[DFT (PBE)] trigonal AuCuSn2 (space group No. 156), lithium at the gold position (Li_Au) (site 2 of 3), x_Li = 16.7%: lattice parameter a = 4.295 angstrom, cell length c = 16.00 angstrom, mean distance between the dopant and its 8 nearest neighbours = 2.819 angstrom, volumetric strain based on volume per atom = -0.911 %
[DFT-LDA] monoclinic Nb2TiVO8 (space group No. 8): lattice parameter a = 12.27 angstrom, length of lattice vector b = 3.851 angstrom, cell length c = 6.527 angstrom, crystallographic density Dx = 4.651 g cm⁻³, average nearest-neighbor distance = 1.878 angstrom, interaxial angle β in the conventional cell = 107.2 degrees
[DFT (PBEsol)] tetragonal ordered Hf0.5Zr0.5SiO4 (space group No. 119): lattice parameter a = 6.590 angstrom, cell length c = 5.973 angstrom, crystallographic density Dx = 5.811 g cm⁻³, average nearest-neighbor distance = 1.713 angstrom, avg. distance from Zr to its 8 NNs = 2.194 angstrom
[DFT (PBE)] zircon-type scandium phosphate: lattice parameter a = 6.670 angstrom, cell length c = 5.830 angstrom, crystallographic density Dx = 3.584 g cm⁻³, average nearest-neighbor distance = 1.658 angstrom, separation of the closest pair of atoms = 1.551 angstrom; vs observed: a = 6.574, c = 5.791 Å (zircon), density = 3.71 g/cm³ (pretulite, calculated from X-ray cell)